Calculations on a Zn atom (bonded to 4 O; 3.35 Å from the defect) at an O vacancy holding one H (charge -1; as H on metal; the missing O was bonded to 4 Zn; nearest metals Zn at 1.4 Å, Zn at 1.6 Å, Zn at 1.8 Å, Zn at 2.2 Å and Zn at 3.6 Å) in amorphous oxide of Ga and Zn in the atomic ratio 1:5 with LAK on r2SCAN geometries (remark: such values missed their lab check; a learned potential made the glass; metals trap two of the electrons, and in HSE06 such forms are almost never as stable as charge +1) yield a ⁶⁷Zn quadrupole coupling constant (C_Q) of 31.4 MHz.
With ωB97M-V/SMD//B3LYP-D4, we obtain for the aqueous cleavage of the Si-O bond of Si(OH)3-OH by HO2⁻ (keeping its O-O bond) (3 added explicit waters, c(etchant) = 1 mol/L, along the associative path) (remark: this method missed its lab check) a relative Gibbs energy of the pre-reactive complex (25 °C, separated reactants as zero) of -9.2 kJ mol⁻¹, a Gibbs free energy of the first transition state (Si-O bond formation) relative to the separated reactants at 25 °C of 27.1 kJ mol⁻¹, a Gibbs energy of the addition intermediate at 25 °C measured from the isolated reactants of 9.5 kJ mol⁻¹, a ΔG‡ of the second TS (Si–O scission with H transfer, 25 °C) measured from the separated reactants of 50.1 kJ mol⁻¹ and a ΔG(separated reactants → product complex) at 25 °C of 2.4 kJ mol⁻¹.
Calculations on the point defect Na_Si in hexagonal Ti5Si3 (P63/mcm, #193) with r2SCAN (remark: not checked against measurements) yield an E_sol(Na), μ_Na = E_bulk(Na), μ_Si = E_bulk(Si) of 5.73 eV.
With r2SCAN+rVV10, we obtain for wurtzite Al0.67Sc0.33N alloyed with Zn and Hf at 8.33% and 8.33% of the cation sites, respectively (σ = 0, monodomain, single SQS configuration, Al24Sc16Hf4Zn4N48) (remark: not checked against measurements; functionals disagree widely) an e33 of 3.17 C/m².
With rev-vdW-DF2//r2SCAN+rVV10, we obtain for tricarbonyl(cycloheptatriene)molybdenum adsorbed on a full inhibitor layer of 3-hexyne (bound by hexyne → C6H9* + ½ H2; 3.4 per nm²) on pristine W(110) (1.48 nm² periodic slab model) (remark: not checked against measurements) a molecular adsorption energy (negative if bound) of -0.52 eV.
With r2SCAN on r2SCAN+rVV10 geometries, we obtain for a surface O atom (bonded to 3 Ir; 2.4 Å below the surface's top heavy atom; one of 6 alike) of clean (110)-oriented IrO2 surface (remark: the thin slab distorts) a ground-state Bader charge of O of -0.88 e and a Bader atomic charge q(O) in the core-hole final state, hole charge counted of -0.64 e.
With r2SCAN, we obtain for Al at the Σ17 (530)[001] symmetric tilt boundary in bcc Mo (replacing molybdenum 3.0 Å from the grain-boundary plane, one solute atom for every 0.87 nm²) (remark: this method missed its lab check) a segregation energy ΔE_seg from a bulk Mo substitutional site (negative if bound) of -0.16 eV.
With r2SCAN, we obtain for an O atom (bonded to 3 In and 1 Zn; 2.48 Å from the defect) at interstitial H (charge -1; as H on metal; nearest metals In at 1.9 Å, In at 2.0 Å, In at 2.7 Å, Zn at 2.9 Å and In at 3.2 Å) in a-In–Ga–Zn–O with cation ratio In:Ga:Zn = 3:1:1 (remark: not checked against measurements; a learned potential made the glass; usually not the lowest form at this charge; includes a lasting rearrangement of the glass; without the cell's charged background, about 0.2 eV higher per unit of positive charge; with the core hole its sign may differ) an initial-state chemical shift of the O 1s binding energy from its mean in the defect-free film of -0.10 eV and an O 1s BE shift (initial state only, same atom, defective minus pristine) of -0.35 eV.
Calculations on the gas-phase reaction Zr(CH2SiMe3)Cl3 → ZrCl3 + CH2SiMe3 with a collision-limit estimate on CCSD(T)//PBE0-D3(BJ) (remark: not checked against measurements) yield an upper limit of log10 k∞ (k∞ in s⁻¹) at 200 °C of -14.3, an upper limit of log10 k∞ (k∞ in s⁻¹) at 300 °C of -8.4 and an upper limit of log10 k∞ (k∞ in s⁻¹) at 400 °C of -4.2.
With HSE06, we obtain for the H_i-F_O associate in monoclinic ZrO2 (charge +1, spin 1/2, on the O site with 3 Zr at a mean 2.09 Å, about C1 symmetry, nucleus: Zr with 7 O at 2.08 to 2.25 Å, 3.25 Å from the atom with the most spin) (remark: hardly checked against measurements for such a metal; this charge is never the stable one; much of the isotropic part may be the PAW potential's error; the isotropic part is numerically unsure by about 3 MHz; the orbital term is left out, and may be large; the isotropic part lacks core polarization) a smallest-magnitude principal value of the ⁹¹Zr hyperfine tensor of 14.0 MHz, a ⁹¹Zr principal hyperfine coupling constant of intermediate magnitude of 26.8 MHz and a zirconium-91 principal hyperfine coupling (largest in magnitude) of 31.0 MHz.
Calculations on the reaction Al(acac)* → Al* + acac* on Al-terminated θ-CuAl2(001) precovered with 10.9 O per nm² (1.46 nm² cell, acac: acetylacetonate) with optB88-vdW//rev-vdW-DF2 (remark: the same calculation in rev-vdW-DF2 missed its lab check on clean surfaces' barriers; the surface itself rearranges; the layer has a lower arrangement that the search missed; the saddle has no imaginary mode on a rigid slab; counts from the reactant's rearranged layer; the top may be too high, as its layer is in a higher form than the reactant's; may include a further rebuilding of the surface; the barrier may be too low, as DFT didn't follow the whole path) yield a reverse barrier height, E_b,rev, from products at infinite separation on the surface of 2.77 eV.
With PBEsol on r2SCAN+rVV10 geometries, we obtain for Sr4Ti3O10 in the Ruddlesden-Popper structure ((001) film clamped to the lattice of SrRuO3, space group I4/mmm, the ideal Ruddlesden-Popper cell's axes a ≤ b) (remark: not checked against measurements) a ⟨Z*_aa⟩ of Sr of 2.47 e, a mean Born charge of strontium in the b direction of 2.47 e, an average Born effective charge of Sr along the c axis of 2.67 e, a ⟨Z*_aa⟩ of Ti of 7.10 e, a mean Born charge of titanium in the b direction of 7.10 e and an average Born effective charge of Ti along the c axis of 6.25 e.
Calculations on the gas-phase reaction Lu(NEtMe)3 → Lu(NEtMe)2 + NEtMe with a collision-limit estimate on r2SCAN-D4//PBE0-D3(BJ) (remark: not checked against measurements) yield an upper limit of log10 k∞ (k∞ in s⁻¹) at 200 °C of -15.6, an upper limit of log10 k∞ (k∞ in s⁻¹) at 300 °C of -9.2 and an upper limit of log10 k∞ (k∞ in s⁻¹) at 400 °C of -4.7.
Calculations on the point defect Au_i in Si (defect charge +1, carrier-phonon scattering not included) with PBEsol (partly with r2SCAN force constants) + T-matrix and Boltzmann transport (remark: the same calculation in r2SCAN missed its lab check on dopants that give free carriers; from a small supercell, whose images affect the defect strongly; rough, as an atom is too loosely held to be harmonic) yield a phononic thermal conductivity at 300 K with 1 × 10¹⁷ defects per cubic centimeter of 130 W/(m K), a phononic thermal conductivity at 300 K with 1 × 10¹⁸ defects per cubic centimeter of 121 W/(m K), a lattice thermal conductivity at 300 K for a defect concentration of 1 × 10¹⁹ cm⁻³ of 93.7 W/(m K) and a lattice contribution to the thermal conductivity at 300 K with 1 × 10²⁰ defects per cm³ of 43.5 W/(m K).
Calculations on H_i near the HfO2/SiO2/Si0.75Ge0.25(001) interface (Si0.75Ge0.25 strained to Si) (6.6 Å inside Si0.75Ge0.25 from interface 4, where its bottom (001) surface meets SiO2, bonds to 2 Si in charge state +1 and to 1 Si in charge state -1) with r2SCAN (remark: one site in one model; the same calculation in HSE06 missed its lab check) yield a thermodynamic charge transition level ε(+1/-1) referenced to the Si0.75Ge0.25 valence band maximum of 0.29 eV.
With HSE06 (partly with r2SCAN force constants) + T-matrix and Boltzmann transport, we obtain for the point defect Hf_C in 4H-SiC (4H structure, 1×10²⁰ neutral defects per cm³, hafnium relaxed away from the hexagonal carbon site, resembling an interstitial-vacancy complex) (remark: the same calculation in r2SCAN missed its lab check; from a small supercell, whose images affect the defect strongly) a mode-averaged phonon scattering rate at 2 THz due solely to defect-induced mass disorder of 3.9 ns⁻¹, a mode-averaged phonon scattering rate at 3 THz due solely to defect-induced mass disorder of 46 ns⁻¹, a mode-averaged phonon scattering rate at 4 THz due solely to defect-induced mass disorder of 610 ns⁻¹, a mode-averaged phonon scattering rate at 6 THz due solely to defect-induced mass disorder of 140 ns⁻¹, a mode-averaged phonon scattering rate at 8 THz due solely to defect-induced mass disorder of 65 ns⁻¹ and a mode-averaged phonon scattering rate at 12 THz due solely to defect-induced mass disorder of 79 ns⁻¹.